First-principles data

- Ba$_{2}$TiSiO$_{6}$ [P$\bar{3}$m1]: DFT (r2SCAN) volume 13.9 Å³/atom